Ac3UO7 (space group Cmcm); HSE06 with spin-orbit coupling where it matters, over all directions (remark: without spin-orbit coupling); electron effective mass 3.90 m₀
A15 triniobium germanide (2 1 1) surface (space group Pm$\bar{3}$n, No. 223); r²SCAN; E$_{vac}$ − E$_{F}$ 3.8 eV
HfAg$_{2}$Rb$_{2}$S$_{4}$ (space group C222, No. 21); r2SCAN+rVV10; ρ 4.77 g/cc; energy relative to the most stable decomposition products 14 meV atom⁻¹; cohesive energy 4.19 eV/atom
In$_{7}$Pd$_{2}$Ca (space group I4/mmm, No. 139); r²SCAN; mean atomic volume 23 Å³ per atom
CrSmTeO$_{6}$ (space group P$\bar{3}$1c, No. 163); r2SCAN+U (remark: 4f levels left out); calculated lowest direct bandgap 3.32 eV
Heusler MnNi$_{2}$Sb; r²SCAN; lowest formation energy of an A$_{B}$ + B$_{A}$ antisite defect pair 0.72 eV
In$_{3}$Pt$_{4}$Sr$_{2}$ (space group Cmce, No. 64); r²SCAN; ρ 11.10 g/cc; energy relative to the most stable decomposition products 30 meV atom⁻¹; cohesive energy 4.52 eV/atom; D(E$_{F}$) 0.38 per eV per atom
Hg$_{3}$SeS$_{2}$ (space group Cc, No. 9), Mg at an interstitial site (Mg$_{i}$); a hydrogen-like model (on r2SCAN+rVV10's band mass) (remark: a hydrogen-like estimate); E$_{C}$ − E$_{D}$ 0.00 eV; depth ΔE of the deepest defect level from the closer of E$_{c}$ and E$_{v}$ 0.01 eV